compound & space group & system & functional & calculated minimum direct band gap [eV] \\
\hline
In2 Se1 Te1 & No. 8 & ultrathin sheet, 1 monolayer & GLLB-SC & 2.523 \\